NaRbK2OI2 (I4mm); DFT (LDA); computed electronic band gap 1.18 eV
MgLu2Zn (Fm-3m); WC; computed electronic band gap 0.00 eV
GaNbO4 (I-4), +1% uniaxial strain along [110]; AK13; computed electronic band gap 5.55 eV
Ir3RhCu intermetallic (Cm); DFT (PBEsol); computed electronic band gap 0.00 eV
SnPb2S2I2 (C2/m); SCAN+rVV10; computed electronic band gap 1.09 eV
InAlB2Sb2P2 (Pmm2); hybrid DFT (HSE06); computed electronic band gap 0.00 eV
potassium lithium fluoride KLi2F3 (I4/mmm); DD-r²SCANH; computed electronic band gap 13.29 eV
LiY2AuO2Te2 (P-4m2), on the lattice of LiLa2AuO2Te2; DFT (PBEsol); computed electronic band gap 0.94 eV
Ir4SO3Cl4 (P3m1); HSE06+D3; computed electronic band gap 2.35 eV
HfNb3Sn2 (Amm2); hybrid DFT (HSE06); computed electronic band gap 0.00 eV
BaSrAg2PAs (Imm2); HISS; computed electronic band gap 0.98 eV
NbMo intermetallic (Cmmm); hybrid DFT (HSE06); computed electronic band gap 0.00 eV
cesium silver chloride Cs2AgCl7 (I4/mmm), uniaxial strain ε = +2.4% along [001]; AM05; computed electronic band gap 0.97 eV
Mg2Cd2HgTe5 (R3m), at 3 GPa; hybrid DFT (HSE06); computed electronic band gap 1.49 eV
Mo3PtS7Te (P3m1); SCAN+rVV10; computed electronic band gap 0.00 eV
PdPt2Bi2 intermetallic (R-3m), (0001) in-plane biaxial strain of -1%; hybrid DFT (HSE06); computed electronic band gap 0.00 eV
ZrSSe (P3m1); BEEF-vdW; computed electronic band gap 0.73 eV; vs lab value: ZrSSe (P-3m1): band gap 1.46 eV (single crystal, n-type, approximate)
tetragonal BaO2 (I4/mmm); DFT (PBEsol); computed electronic band gap 2.10 eV
Pd3Au intermetallic (I4/mmm); hybrid DFT (HSE06); computed electronic band gap 0.00 eV
La2Cr2O3Se2 (I4/mmm), cell parameters taken from La2Cr2O3S2; LAK; computed electronic band gap 0.00 eV
Al3PSb2 (I-4m2); hybrid DFT (HSE06); computed electronic band gap 1.47 eV
Sn4CO (P2/m); hybrid DFT (HSE06); computed electronic band gap 0.00 eV
Ba2SrMn2O8 (R-3m), -1.5% biaxial strain in the (0001) plane; HSE12; computed electronic band gap 4.05 eV
Cd2SnSiP4 (I-4); DFT (LDA); computed electronic band gap 0.99 eV
In2BP3 (I-4m2), +3% uniaxial deformation along [001], cell otherwise fixed; TPSS; computed electronic band gap 0.28 eV
Mg3HgS2SeTe (Cm); DFT (PBEsol); computed electronic band gap 0.73 eV
SrCdBiF (P4/nmm), -1% uniaxial strain along [110]; vdW-DF2; computed electronic band gap 0.31 eV
CuIn3Sb2Te2 (P-4m2), -3% uniaxial deformation along [100], cell otherwise fixed; hybrid DFT (HSE06); computed electronic band gap 0.54 eV
Cs3NaMoWO8 (P3m1), (0001) in-plane biaxial strain of +0.5%; WC; computed electronic band gap 4.68 eV
yttrium platinum telluride Y2PtTe (R-3m); GAM; computed electronic band gap 0.00 eV
vanadium thallium fluoride VTl2F4 (I4/mmm); DFT (r2SCAN); computed electronic band gap 0.00 eV
Al2BAs3 (I-4m2); DFT (LDA); computed electronic band gap 0.65 eV